Task: estimate the optB88-vdW result for rhombohedral zinc tin nitride (R-3m, no. 166).
Answer: average volume per atom 11.8 A^3/atom